## B2 CoFe (Pm-3m)
DFT (PBEsol) results
remark: doubtful
N(E) within ~0.4 eV of E_F: 0.739 states/eV per atom
spin polarization around the Fermi energy: -56.88 %

## HfTiN2 (Pmmn), neutral Ti vacancy (V_Ti), calculated in a cell of 32 atoms
DFT (r2SCAN) results
N(E) within ~0.4 eV of E_F: 0.343 states/eV per atom

## L12 Ag3Au (Pm-3m)
DFT (r2SCAN) results
N(E) within ~0.4 eV of E_F: 0.267 states/eV per atom

## NaAgSc2Te4 (P4/mmm)
DFT (PBEsol) results
N(E) within ~0.4 eV of E_F: 0.294 states/eV per atom

## Ni2AlAs (Pmn21), Zn substituting for Al (Zn_Al), doped with 25% zinc, biaxially strained by -0.8% in the ordered crystal's own (001) plane
DFT (r2SCAN) results
N(E) within ~0.4 eV of E_F: 0.350 states/eV per atom

## HfZr3C4 (Pm-3m), Ti substituting for Zr (Ti_Zr), site fraction 1/12
r2SCAN+SOC results
N(E) within ~0.4 eV of E_F: 0.131 states/eV per atom

## cobalt(II) selenide (CoSe) (P63/mmc), (11-20) facet, 5.3 Å slab
DFT (r2SCAN) results
N(E) within ~0.4 eV of E_F: 0.746 states/eV per atom

## Ti3Mo3Al2C4 (P3m1), Fe substituting for Mo (Fe_Mo) (site 3 of 3), site fraction 1/12
DFT (PBE) results
N(E) within ~0.4 eV of E_F: 0.443 states/eV per atom
spin polarization around the Fermi energy: -4.39 %
total spin moment per cell: 1.679 Bohr magnetons
max. atomic spin moment m_s: 1.426 Bohr magnetons

## TiP-type zirconium monoarsenide, neutral interstitial B atom (B_i), calculated in a cell of 32 atoms
DFT-LDA results
N(E) within ~0.4 eV of E_F: 0.433 states/eV per atom

## PbSiGe2 (P-4m2)
revPBE results
N(E) within ~0.4 eV of E_F: 0.133 states/eV per atom

## HfTi2N3 (P-3m1), Sn substituting for Ti (Sn_Ti), site fraction 1/8
DFT (PBEsol) results
N(E) within ~0.4 eV of E_F: 0.398 states/eV per atom

## TiNbO4 (P-421m), neutral Ti-on-Nb antisite defect (Ti_Nb), calculated in a cell of 24 atoms
RPBE results
remark: doubtful
N(E) within ~0.4 eV of E_F: 0.426 states/eV per atom
spin polarization around the Fermi energy: 46.79 %

## InAlPSb (R3m), neutral Sb-on-P antisite defect (Sb_P), calculated in a cell of 28 atoms
DFT (PBE) results
N(E) within ~0.4 eV of E_F: 0.401 states/eV per atom

## WNi (P4/mmm), neutral W vacancy (V_W), calculated in a cell of 32 atoms
rev-vdW-DF2 results
N(E) within ~0.4 eV of E_F: 0.861 states/eV per atom

## TiMoTe4 (P-6m2), Bi substituting for Te (Bi_Te) (next to 3 Ti), site fraction 1/16
DFT-LDA results
N(E) within ~0.4 eV of E_F: 0.505 states/eV per atom

## BaSi2 (P6/mmm), Ge substituting for Si, 1 in 24
DFT (PBE) results
remark: doubtful: the cells may differ in a second way, such as a distortion that only some of them made, so their differences needn't come from the stated change
N(E) within ~0.4 eV of E_F: 0.513 states/eV per atom

## Cu3RhCo2Al6 (Cmmm)
DFT-LDA results
N(E) within ~0.4 eV of E_F: 0.463 states/eV per atom

## NiAl (R-3m), Cd substituting for Al, 1 in 16
DFT (r2SCAN) results
N(E) within ~0.4 eV of E_F: 0.480 states/eV per atom

## HfC (P63/mmc), neutral Cu interstitial, 32-atom cell
DFT (PBE) results
N(E) within ~0.4 eV of E_F: 0.113 states/eV per atom

## CoNiSi4 (R-3m), neutral Si-on-Co antisite defect (Si_Co), calculated in a cell of 24 atoms
DFT (PBEsol) results
N(E) within ~0.4 eV of E_F: 0.263 states/eV per atom

## Ti2MnFe9N3 (P-3m1)
RPBE results
N(E) within ~0.4 eV of E_F: 0.908 states/eV per atom
spin polarization around the Fermi energy: 24.72 %
max. atomic spin moment m_s: 3.535 Bohr magnetons

## TiN (I4/mmm), under -0.75% of biaxial strain in the (001) plane
DFT (PBEsol) results
N(E) within ~0.4 eV of E_F: 0.395 states/eV per atom

## lead (Pb) (Fm-3m)
DFT (PBEsol) results
remark: doubtful
N(E) within ~0.4 eV of E_F: 0.479 states/eV per atom

## Li3Au (Fm-3m), Mg substituting for Li (Mg_Li) (next to 8 Li), site fraction 1/24
DFT (r2SCAN) results
N(E) within ~0.4 eV of E_F: 0.319 states/eV per atom

## pyrite-type nickel disulfide
DFT-LDA results
N(E) within ~0.4 eV of E_F: 0.708 states/eV per atom

## SrCuP (P63/mmc), neutral Cu vacancy (V_Cu), calculated in a cell of 24 atoms
DFT (PBEsol) results
remark: doubtful
N(E) within ~0.4 eV of E_F: 0.176 states/eV per atom

## WMo (P2/m)
DFT-LDA results
N(E) within ~0.4 eV of E_F: 0.569 states/eV per atom

## MnP-type platinum silicide
WC results
N(E) within ~0.4 eV of E_F: 0.243 states/eV per atom

## Ti4CN3 (P4/mmm), neutral C vacancy (V_C), calculated in a cell of 32 atoms
DFT (PBE) results
N(E) within ~0.4 eV of E_F: 0.392 states/eV per atom

## HfTa4C5 (C2/m), neutral O interstitial, 30-atom cell
DFT (PBEsol) results
N(E) within ~0.4 eV of E_F: 0.271 states/eV per atom

## Ru2Br3I3 (Amm2), Cl substituting for I (site 2 of 2), 1 in 12
PBE+D3(BJ) results
remark: doubtful
N(E) within ~0.4 eV of E_F: 0.630 states/eV per atom

## chromium disilicide (CrSi2) (I4/mmm), Re substituting for Cr (Re_Cr), site fraction 1/9
DFT (PBEsol) results
N(E) within ~0.4 eV of E_F: 0.166 states/eV per atom